compound & space group & case & lab value & method & remark & result \\
\hline
tetragonal Sr₂Rh₄NiBi₃ & P4̄m2 & - & - & MACE-MPA-0 (machine-learned potential) & - & B_0 74 GPa \\
hcp Pt & P63/mmc & - & Pt (Fm-3m): shear modulus 64 GPa (approximate, sample dependent), Poisson's ratio 0.39; Pt (fcc, Fm-3m): Young's modulus 168 GPa & GFN1-xTB (tight binding) & doubtful: it relaxed to a cell whose proportions differ from the given one's by over 8% & VRH shear modulus G 30.24 GPa; Hill Young's modulus E_H 85.07 GPa; energy relative to the face-centred cubic (fcc) structure -31.19 meV atom⁻¹; Poisson's ratio ν_H in the Hill approximation 0.407 \\
Tl2PbBr4 & C2/m & -3.6% uniaxial strain along [100] & - & DFT-HSE06 & doubtful: the cell may not be fully relaxed & average volume per atom 37.5 Å³ per atom \\
TiVInC & P63mc & - & - & DFT-HSE06 & - & B_0 148 GPa \\